rev-vdW-DF2 predicts that cyclo[CCHCHCHCH] adsorbed on Si/Ti-terminated Ti5Si3(0001) (remark: the program warned about an electronic state) has a shortest bond from adsorbate C to surface Ti of 2.20 Å, a longest C-C bond length within the adsorbate of 1.45 Å and a longest C-H bond length within the adsorbate of 1.10 Å.